Simulation summary

We ran r²SCAN on monoclinic SSc4Se5 (C2/m, #12) and found that its K0 is 51 GPa.
When hexagonal IrMn3Ta2 (P6_3/mmc, #194) is calculated with r²SCAN, the largest local moment is 2.65 μB, the spontaneous magnetization is 0.00 T, the Fermi-level spin polarization magnitude is 0.00 % and the energy of the lowest non-ferromagnetic order relative to the ferromagnetic state is -105 meV per magnetic atom.
We ran r²SCAN on orthorhombic CsCuSe3Zr (Cmcm, #63) and found that its shear elastic modulus is 24 GPa and its Young's modulus is 59 GPa.
We ran r2SCAN+rVV10 on orthorhombic C3Ca3Cl2 (Cmcm, #63) and found that its net magnetization is 0.0 μB per atom.
When orthorhombic Er2S4Zn (Pnma, #62) is calculated with HSE (remark: 4f levels left out), the calculated electronic band gap is 3.4 eV.
We ran spin-polarised G0W0 from r2SCAN on trigonal H4Ni3O5 (P-3m1, #164) (start: r²SCAN) and found that its energy of the lowest unoccupied d state above the CBM (G0W0 from r2SCAN) is 1.00 eV.
When a neutral vacancy on the Mo sublattice (V_Mo) in cubic GeMo4S8 (F-43m, #216) is calculated with r2SCAN+rVV10, the vacancy-induced Δμ_tot is 0.00 μB.
We ran r²SCAN on the (110) surface of Gd2O2(CO3) (Cmcm) and found that its ionization potential (IP) is 6.5 eV.
We ran r²SCAN on the rhombohedral Al2Mo3Nb3(0001) surface (R32, #155) and found that its surface energy per unit area is 2.6 J m⁻².
We ran r²SCAN on orthorhombic Ga2PdY (Cmcm, #63) and found that its elongation of the crystal's equilibrium form is 1.03, its flatness of the equilibrium crystal shape is 1.09, its proportion of the equilibrium particle surface occupied by the dominant facet type is 34 %, its weighted surface energy of the Wulff shape is 1.34 J m⁻², its formation energy at a particle size of 5 nm is -0.664 eV/atom and its sphericity of the Wulff shape is 0.95.
We ran DD-RSH-CAM with spin-orbit coupling on monoclinic Ag2Ga2SeTe3 (C2, #5) and found that its calculated Eg^dir − Eg (DD-RSH-CAM) is 0.00 eV.
We ran r2SCAN+rVV10 on Na2Ba2Mg15 (R-3m) and found that its ΔEf is 0.0 eV/atom.
When orthorhombic O5SrZr2 (Pnma, #62) is calculated with HSE, the calculated electronic band gap is 5.7 eV.
We ran r²SCAN on the triclinic Ag15Ga16RbS8Se24(1-10) surface (P1, #1) and found that its surface energy per unit area is 0.4 J m⁻².
When the orthorhombic BeGd2O5Sr(120) surface (Pnma, #62) is calculated with r²SCAN, the surface energy per unit area is 1.1 J m⁻².
We ran r²SCAN on marcasite-type iron diphosphide (Pnnm, #58) and found that its volume is 13 Å³ per atom.
When the (001) surface of Bi2O3 (P-421c) is calculated with r²SCAN, the surface energy per unit area is 0.4 J m⁻².
We ran r2SCAN+rVV10 on the tetragonal BiCl2O2Tb(001) surface (P4mm, #99) and found that its surface energy per unit area is 0.5 J m⁻².
When rhombohedral SiTi5 (R32, #155) is calculated with r²SCAN, the volume is 16 Å³ per atom.
When the (100) surface of Nb4MoSn2Si (I4/mcm) (slab: large) is calculated with RPBE, the DFT-RPBE adsorption energy E_ads of H is -0.85 eV.
When trigonal N4O2Zr9 (P-3c1, #165) is calculated with r²SCAN, the D_calc is 6.97 g/cm³, the decomposition energy (negative if stable) is 29 meV atom⁻¹, the E_coh per atom is 6.89 eV/atom and the total DOS at the Fermi energy is 0.37 per eV per atom.
When the hexagonal InN3Sc4(10-10) surface (P6_3/mmc, #194) is calculated with r2SCAN+rVV10, the surface energy per unit area is 1.7 J m⁻².
When the (11-20) surface of Pd4Al3Si (R3) is calculated with r²SCAN, the surface energy per unit area is 1.6 J m⁻².
We ran r²SCAN on NdCo9Si2 (I41/amd) and found that its volume is 12 Å³ per atom.